LDA predicts that Ga2AsSb (P3m1) (remark: doubtful: it includes the strain energy of another functional's geometry) has a formation energy of -0.2 eV per atom.
PBEsol gives diamond cubic Si a computed widest gap near the Fermi level of 0.504 eV and a computed gap between filled and empty levels of 0.504 eV. Experiment gives Si (Fd-3m) a band gap of 1.1 eV (crystalline).
PET-OMAD-S (machine-learned potential) gives HfMoAs2 (Imm2) a volume of 17 Å³ per atom.
PBEsol gives a (001)-oriented IrCoSi2 surface (P2_1) (9.2 Å slab) a mean distance to the nearest neighbour of 2.339 Å, a distance between the film's outermost nuclei of 7.491 Å and a shortest distance between two atoms of 2.282 Å.
SevenNet-0 (machine-learned potential) predicts that a (100)-oriented In5N2P2As surface (I-4m2) (3.9 Å slab) has a surface energy of 0.4 J/m².
PBE predicts that a 2D sheet of Sb2S3 has a lattice constant a of 3.865 Å, a lattice constant b of 11.06 Å, a mean distance to the nearest neighbour of 2.518 Å, a height between the outermost atoms of 4.977 Å and a mean distance from Sb to its 3 nearest neighbours of 2.580 Å.
PBE predicts that a (110)-oriented B1 HfN surface (7.9 Å slab) (remark: doubtful: it includes the strain energy of another functional's geometry) has a surface energy of 2.8 J/m².
PET-MAD-S 1.6 (machine-learned potential) predicts that ZrTa5Au2 (P-4m2) has a bulk modulus of 156 GPa.
WC gives a (010)-oriented film of PbTe (ca. 8 Å thick, outermost tellurium exchanged for sulfur) an electron affinity of 4.3 eV.
PBEsol gives the (110) surface of LiAgCl2 (P4/mmm) (8.0 Å film) a mean distance to the nearest neighbour of 2.590 Å, a distance between the film's outermost nuclei of 5.621 Å and a shortest distance between two atoms of 2.452 Å.
LDA predicts that a (010)-oriented Al2B3P5 surface (Cm) (5.1 Å slab) (remark: doubtful: the gap is so narrow that the bands may be crossed or inverted) has a computed band gap of 0.1 eV.
PBE gives bismuth on a lattice site (Bi_Se) in trigonal Se (1 in every 27 substituted) (remark: doubtful: it includes the strain energy of another functional's geometry) a substitution energy of -0.2 eV.
r2SCAN+D3(BJ)-ATM gives CaBiS2F (P4/nmm) a hole mass (harmonic mean over directions) of 0.183 m_e.
PBEsol predicts that a (0001)-oriented hexagonal La2O3 surface (6.0 Å slab) has an ionization potential of 5.6 eV.
HSE06@PBE gives a (010)-oriented InGa3P2As2 surface (Cm) (6.0 Å slab) an electron affinity of 4.6 eV.
PBE+D3(BJ) gives a (0001)-oriented hexagonal close-packed K surface (15.6 Å slab) (remark: doubtful: it includes the strain energy of another functional's geometry) a surface energy of 0.1 J/m². When K (bcc, Im-3m) is measured, the mean surface energy is 0.149 J/m².